Computed values

formula, space group, theory, remark, spin-summed Fermi surface area [Å⁻²], average Fermi velocity [×10⁵ m/s], N(EF) [states/(eV atom)]
MgCu2, Fd-3m, LAK, not checked against measurements, 39.1, 9.71, 0.386